Computed values

Q: What does r²SCAN give for Co9Cr2Fe (space group #123)?
A: The unscreened Drude plasma energy is 3.83 eV, the minimum unscreened ħω_p over polarizations is 3.52 eV, the ħω of the lowest plasmon is 11.88 eV, the localised surface plasmon Q factor (−ε1/ε2) for 633 nm light is 0.28, the solar absorptance of an opaque sample is 33 % and the visible transmittance T_vis at a film thickness of 10 nm is 14 %.